Task: estimate the LAK on r2SCAN geometries result for a Ga atom (bonded to 4 O; 3.85 Å from the defect) at an O vacancy holding two H (charge +2; as one H on metal and a hydroxyl; the missing O was bonded to 1 In, 1 Ga and 1 Zn; nearest metals Zn at 1.9 Å, Ga at 2.0 Å, In at 2.5 Å, Ga at 2.7 Å and Ga at 3.1 Å) in amorphous InGaZnO4 (remark: such values missed their lab check; a learned potential made the glass).
Answer: ⁷¹Ga C_Q 28.1 MHz